DFT results

DFT-r2SCAN gives TmAg2In in Fm-3m a density of 10.18 g/cm³, an energy above competing phases of -30 meV/atom and a states at Fermi level of 0.33 per eV per atom.
r2SCAN+rVV10 gives triclinic Ge4Se3S in No. 2 a density of 5.04 g/cm³, an energy above competing phases of 31 meV/atom and a cohesive energy of 3.65 eV/atom.
DFT-r2SCAN predicts that monoclinic Ag2CdSnSe3S in No. 8 has a density of 5.48 g/cm³, an energy above competing phases of 3 meV/atom and a cohesive energy of 3.00 eV/atom.
DFT-r2SCAN predicts that PbFCl-type strontium fluorobromide has a density of 4.70 g/cm³, an energy above competing phases of -60 meV/atom and a cohesive energy of 4.72 eV/atom.
In experiments on DyAlO3 (Pnma), the density is 7.702 g/cm³ (perovskite, from unit-cell volume). PBE0 gives orthorhombic dysprosium aluminate (DyAlO3) in No. 62 a density of 7.79 g/cm³ and an energy above competing phases of -1 meV/atom.
DFT-r2SCAN gives orthorhombic SrLaCuSi3 in No. 69 a density of 4.73 g/cm³, an energy above competing phases of 10 meV/atom, a cohesive energy of 4.61 eV/atom and a states at Fermi level of 0.44 per eV per atom.
DFT-r2SCAN gives monoclinic Zr6Co2N in No. 12 a density of 6.98 g/cm³, an energy above competing phases of 21 meV/atom, a cohesive energy of 5.96 eV/atom and a states at Fermi level of 0.76 per eV per atom.
In the lab, CaMoO4 (I41/a) shows a density of 4.22 g/cm³ (powellite). DFT-r2SCAN gives scheelite-type CaMoO4 in I41/a a density of 4.28 g/cm³, an energy above competing phases of -184 meV/atom and a cohesive energy of 5.92 eV/atom.
DFT-r2SCAN predicts that monoclinic NbSbO5 in No. 15 has a density of 5.72 g/cm³, an energy above competing phases of 23 meV/atom and a cohesive energy of 5.47 eV/atom.
r2SCAN+rVV10 predicts that tetragonal AgCdInSe3 in No. 122 has a density of 5.68 g/cm³, an energy above competing phases of 3 meV/atom and a cohesive energy of 3.11 eV/atom.
DFT-r2SCAN gives cubic Ta8CN7 in No. 225 a density of 15.09 g/cm³, an energy above competing phases of 325 meV/atom, a cohesive energy of 7.50 eV/atom and a states at Fermi level of 0.40 per eV per atom.
DFT-r2SCAN predicts that monoclinic BaFeTeO6 in No. 5 has a density of 5.18 g/cm³, an energy above competing phases of -19 meV/atom and a cohesive energy of 4.68 eV/atom.
DFT-r2SCAN gives orthorhombic VFe2AlB4 in No. 47 a density of 5.63 g/cm³, an energy above competing phases of 3 meV/atom, a cohesive energy of 5.78 eV/atom and a states at Fermi level of 0.21 per eV per atom.
DFT-r2SCAN gives tetragonal Ag2MgSiTe4 in No. 82 a density of 5.17 g/cm³, an energy above competing phases of 5 meV/atom and a cohesive energy of 2.99 eV/atom.
DFT-r2SCAN gives tetragonal Ba3Nb2O7 in No. 139 a density of 6.50 g/cm³, a cohesive energy of 6.31 eV/atom and a states at Fermi level of 0.23 per eV per atom.
DFT-r2SCAN gives orthorhombic BaZrTe3 in No. 62 a density of 5.91 g/cm³, an energy above competing phases of 11 meV/atom and a cohesive energy of 4.38 eV/atom.
DFT-HSE06 gives orthorhombic barium bismuth niobate (BaBi2Nb2O9) in No. 42 a density of 7.26 g/cm³ and an energy above competing phases of 2 meV/atom.
r2SCAN+rVV10 gives orthorhombic NaSn3Te4 in No. 65 a density of 6.01 g/cm³, an energy above competing phases of 10 meV/atom, a cohesive energy of 3.13 eV/atom and a states at Fermi level of 0.43 per eV per atom.
r2SCAN+U gives orthorhombic Ca2MoO4 in No. 61 a density of 4.31 g/cm³ and an energy above competing phases of 22 meV/atom.
As measured, MgSiP2 (I-42d) has a density of 2.296 g/cm³ (chalcopyrite, X-ray). DFT-r2SCAN gives chalcopyrite magnesium silicon phosphide in No. 122 a density of 2.28 g/cm³, an energy above competing phases of -76 meV/atom and a cohesive energy of 3.82 eV/atom.
rev-vdW-DF2 gives orthorhombic KAuS in No. 63 a density of 5.48 g/cm³ and an energy above competing phases of -20 meV/atom.
r2SCAN+rVV10 predicts that K3SbS4 in I-43m has a density of 2.72 g/cm³, an energy above competing phases of 6 meV/atom and a cohesive energy of 3.31 eV/atom.
Measurements on Bi2HgS4 (C2/m) find a density of 7.02 g/cm³ (grumiplucite, calculated from X-ray cell). r2SCAN+rVV10 gives grumiplucite (Bi2HgS4) in No. 12 a density of 6.99 g/cm³, an energy above competing phases of -11 meV/atom and a cohesive energy of 3.00 eV/atom.
r2SCAN0 gives monoclinic PrHfF7 in No. 4 a density of 5.01 g/cm³ and an energy above competing phases of 29 meV/atom.